r²SCAN+rVV10 run on zinc-blende AlSb, Pt interstitial defect finished: shortest Pt–Al bond length, q = -2 = 2.42 Å